AuZnGe (space group F-43m), (110) surface, 4.3 Å film | optPBE-vdW (remark: doubtful) | electronic DOS in a window of about ±0.2 eV centered on the Fermi energy 0.416 states/eV per atom
AlCo3WTi2Ge2 (space group No. 6) | r2SCAN (remark: doubtful) | cell volume per atom 13.5 A^3/atom
Ti4Mo (space group P21/m), (100) surface, 8.9 Å film | vdW-DF-cx | work function Φ 3.23 eV
Sc4AuGa3 (space group Pmm2), neutral Sc interstitial, 32-atom cell | r2SCAN+SOC | electronic DOS in a window of about ±0.4 eV centered on the Fermi energy 0.714 states/eV per atom
LiBa2PtO6 (space group Fm-3m), neutral Li vacancy, 40-atom cell | WC | electronic DOS in a window of about ±0.4 eV centered on the Fermi energy 0.761 states/eV per atom
AlFeCrHf(110) (space group No. 216), 8.6 Å film | PBEsol | average nearest-neighbor distance 2.541 Å | slab thickness between the outermost nuclei 6.499 Å | min. internuclear distance 2.482 Å
Al2Ru3W (space group No. 123) | LDA | electronic DOS in a window of about ±0.2 eV centered on the Fermi energy 0.556 states/eV per atom
V3TiO8 (space group No. 6) | r2SCAN0 | calculated HOMO-LUMO gap 3.612 eV | maximum local spin moment 0.815 μB
Pt2InS3 (space group P-3m1) | SevenNet-l3i5 (machine-learned potential) | bulk modulus 44 GPa
CuGePSe(11-20) (space group No. 160), 5.8 Å film | PET-OMAD-S (machine-learned potential) | surface formation energy 0.61 J m-2
TaGaO4(010) (space group No. 33), 9.3 Å film | r2SCAN | surface formation energy 1.80 J m-2
Zn3HgTe4 (space group No. 31), Ga at the Hg position (GaHg), 1 in 4 | r2SCAN+SOC (remark: doubtful: it includes the strain energy of another functional's geometry) | energy of substitution 0.58 eV
CoIr2W (space group No. 38), In at the Ir position (InIr) (site 3 of 3), 1 in 16 | BEEF-vdW (remark: doubtful) | total spin moment per cell 5.631 μB
BiCo2O6(11-20) (space group No. 162), 4.9 Å film | PBEsol | surface formation energy 1.16 J m-2
Ga5Sc4Ca (space group No. 123) | PET-OMAD-S (machine-learned potential) (remark: without LO-TO splitting) | top zone-centre optical mode 232 cm⁻¹
RuHf2Ge2(100) (space group No. 127), 12.8 Å film | PBEsol | surface formation energy 2.12 J m-2
beta-PbO2 (space group P42/mnm), Mg substituting for Pb, 12.5% Mg | r2SCAN | total spin moment per cell 2.001 μB | maximum local spin moment 0.289 μB
Sn3ZrS7Se (space group No. 6), 2D form, 1 layer | HLE17 | electron effective mass 0.43 m0
Ag2V3 (space group No. 69) | SOGGA | electronic DOS in a window of about ±0.4 eV centered on the Fermi energy 0.850 states/eV per atom
Ga2Si2O7 (space group P21/c) | PBEsol (remark: without LO-TO splitting) | top zone-centre optical mode 1166 cm⁻¹
AgPS4 (space group No. 2), neutral vacancy on the Ag sublattice (VAg) (site 2 of 2), 36-atom cell | rVV10 | total spin moment per cell 1 μB | maximum local spin moment 0.219 μB
CuNiRuTa (space group No. 47), Sc at the Ta position (ScTa), 1 in 8 | MACE-MPA-0 (machine-learned potential) | energy of substitution -0.49 eV
Na2Ti3O7-type Ti3Li2O7, Ta at the Ti position (TaTi) (site 3 of 3), 1 in 12 | optB88-vdW | calculated largest energy gap near the Fermi level 3.216 eV | calculated HOMO-LUMO gap 0.000 eV
GaIn5P2As4 (space group No. 156), neutral As antisite on the P site (AsP) (next to 4 In), 36-atom cell, from the pure elements | PBEsol | ΔEf 0.03 eV